Computed values

According to r2SCAN0, Cs3Ba2W2O8(AsO4) (No. 2) has a computed band gap of 6.30 eV.
According to r2SCAN+rVV10, La2RuOs3 (No. 166) has a formation energy of -0.05 eV/atom.
According to HSEsol, MgBe4Te5 (I-4) has a computed least direct gap of 3.16 eV and a density of 4.86 g/cm³.
According to DFT (r2SCAN), TaNbFeOsSb2(010) (No. 25) (spin polarisation off) (remark: may be polar) has a surface energy of 2.14 J/m2.
According to DFT-PBEsol, BaRh2Ge2(105) (No. 139) has a work function of 3.06 eV.
At the isotropic Eliashberg theory in PBEsol level, CaZn9Si2 (I41/amd) shows a superconducting temperature by isotropic Eliashberg theory of 2.9 K.
At the DFT (r2SCAN) level, the (103) surface of LaRu2Sn2 (P4/nmm) shows a surface energy of 1.21 J/m2.
According to hybrid DFT (HSE06), Li2Sr5Ca10Si4S18 (No. 156) has a computed band gap of 1.54 eV.